DFT results

Task: estimate the r²SCAN result for Ca2GaSn (Amm2).
Answer: V/N 28 Å³/atom

Task: estimate the r²SCAN result for the Ta-Ru-Rh compound TaRu2Rh (P4/mmm, no. 123).
Answer: ρλ along the worst axis 6.22 ×10⁻¹⁶ Ω m²